Simulation summary

We ran RPBE on Ru solute atom in the Σ7 (321)/[-111] symmetric tilt GB in face-centred cubic Cu (Γ = 1/0.96 atoms/nm²) (remark: the same calculation in r2SCAN missed its lab check) and found that its E<sub>seg</sub> at the most favorable segregation site, relative to a substitutional site in bulk Cu (negative if bound) is -0.03 eV.